Calculated properties

## oxygen vacancy close to the interface between amorphous Al2O3 and (-201) β-Ga2O3, 6.0 Å into the β-Ga2O3 from interface 2, at a site bonded to 4 Ga
r2SCAN meta-GGA results
remark: one site in one model; a metastable level in HSE06; the same calculation in HSE06 missed its lab check
transition level above valence band of β-Ga2O3 (+1/0): 1.90 eV